According to hybrid DFT (HSE06), a defect pair of a missing O atom and a S-for-O substitution in monoclinic HfO₂ (on the O site with 3 Hf neighbours at a mean 2.08 Å and the O site with 3 Hf neighbours at a mean 2.08 Å, net spin 0 μB at charge 0 and 1 μB at charge -1, in a metastable form at charge 0) (remark: one charge is never the lowest (negative U); such barriers missed their lab check, and real ones can be far lower) has a ΔE_b for electron capture, q = 0 (classical, from potential energy curves along the configuration coordinate) of 0.06 eV.